Simulation summary

At the PBE level, a (010)-oriented surface of magnesium cadmium zinc oxide (MgCdZn$_{2}$O$_{4}$) [Amm2] (11.8-Å-thick slab) shows a theoretical band gap E$_{g}$ of 0.00 eV.
According to HSE06@PBE, the (010) surface of GaAl2PAs2 [Imm2] (18.0 Å film) has a theoretical band gap E$_{g}$ of 1.69 eV.